When CaMg₅La₄ (space group P4/mmm) is calculated with SevenNet-l3i5 (machine-learned potential), the formation energy per atom is -0.1 eV/atom.

We ran MS-B86bl on a neutral Cu-on-Pt antisite (Cu_Pt) in PtPd₆Cu (space group P4/mmm) (periodic cell with 32 atoms) and found that its average DOS within approximately ±0.4 eV of the Fermi level is 1.335 states/eV per atom.

When a Ta-on-Al substitution (Ta_Al) (6-fold site) in Cu₂Al₃ (space group P3̄m1) (1 out of 27) is calculated with DFT (r2SCAN), the average DOS within approximately ±0.4 eV of the Fermi level is 0.303 states/eV per atom.

We ran MVS on the (001) surface of TiVGe (space group P4/nmm) (14.0-Å-thick slab) and found that its average DOS within approximately ±0.2 eV of the Fermi level is 0.781 states/eV per atom, its DOS spin polarization near EF is 38.87 % and its maximum site-projected spin moment is 0.727 μB.